Computed values

| Crystal | Case | Method | Remark | net number of Ru atoms deposited per unit area per cycle at 100 °C [atoms/nm²] |
|---|---|---|---|---|
| Ru(C₆H₆)(chd)/purge/HCOOH/purge cycle for thermal Ru ALD on Ru(0001) | doses: 10 Pa for 2 s then 100 Pa for 10 s, with 5 s purges, chd: 1,3-cyclohexadiene | a mean-field microkinetic model on optB88-vdW//rev-vdW-DF2 (worse than guessing on published processes) | this model missed its lab check; the model has no sink for the precursor's carbon, so any that stays limits growth; no growth of Ru, with solid C favoured; that may be false, as this functional puts deposition too far uphill; not yet steady | 0.018 |